Experiment gives unstrained MnSe2 (pyrite, Pa-3) an ordered moment of 5 μB (for Mn). Within DFT-HSE06, 1T-manganese diselenide (ε_biax = +1.5% in the (0001) plane) is found to have a density of states within about 0.2 eV of the Fermi level of 0.244 states/eV per atom, a spin polarisation near the Fermi level of 86.88 % and a largest spin moment on one atom of 3.826 μB.
PtNiTe4 (P2/m) was studied in vdW-DF-C09, where its density of states within about 0.2 eV of the Fermi level equals 0.513 states/eV per atom.
niobium(II) oxide (Pm-3m) (uniaxial strain ∥ [111]: -0.5%) was studied in DFT-PBEsol, where its density of states within about 0.2 eV of the Fermi level equals 0.373 states/eV per atom, its Drude plasma energy (mean over directions) equals 5.560 eV, its Drude plasma energy (in the basal plane) equals 5.555 eV, its Drude plasma energy (along c) equals 5.570 eV, its resistivity times mean free path, ρλ (mean over directions) equals 10.14 10⁻¹⁶ Ω m² and its resistivity times mean free path, ρλ (in the basal plane) equals 10.12 10⁻¹⁶ Ω m².
Ge3S3Se2Te (P3m1) was studied in optPBE-vdW, where its density of states within about 0.2 eV of the Fermi level equals 0.343 states/eV per atom.
CaHfSb (P4/nmm) was studied in r2SCAN+SOC, where its density of states within about 0.2 eV of the Fermi level equals 0.322 states/eV per atom.
Ti4P5 (I4/m) was studied in DFT-r2SCAN, where its density of states within about 0.2 eV of the Fermi level equals 0.345 states/eV per atom.
ZrTaMo2 (Fm-3m) (on the lattice of ZrTaNb2) was studied in optB88-vdW, where its density of states within about 0.2 eV of the Fermi level equals 1.331 states/eV per atom and its mean Fermi velocity equals 4.636 10⁵ m/s.
Lu2AgSn (Fm-3m) was studied in AM05, where its density of states within about 0.2 eV of the Fermi level equals 0.964 states/eV per atom and its mean Fermi velocity equals 3.035 10⁵ m/s.